DFT results

* Ru [Im3̄m]: GFN1-xTB (tight binding) energy relative to the hcp structure 557.0 meV/atom